Simulation summary

When In3Al2N4As (R3m) ((10-10)-plane biaxial strain: -1%) is calculated with GGA-PBEsol, the theoretical E_gap is 0.00 eV. When CoCu3 (C2/m) is calculated with HSE06, the theoretical E_gap is 0.00 eV. We ran HSE12s on ZrAl2 (P6/mmm) and found that its theoretical E_gap is 0.00 eV. When ZrAl2 (P63/mmc) is measured, the band gap is 0 eV (a metal, no gap). We ran r2SCAN-L on GaAlB2N4 (Pm) (+3% biaxial strain in the (010) plane, other dimensions held) and found that its theoretical E_gap is 3.46 eV. When InAl3N4 (Pm) (-2% biaxial strain in the (010) plane) is calculated with DD-RSH-CAM, the theoretical E_gap is 4.21 eV. We ran r2SCAN+SOC on TiSnTe4 (P3m1) ((0001)-plane biaxial strain: +0.75%) and found that its theoretical E_gap is 0.00 eV. When Ag2CaGeCl6 (R3) is calculated with HSE06, the theoretical E_gap is 4.51 eV. When Nb2WCN2 (Pm) is calculated with WC, the theoretical E_gap is 0.00 eV.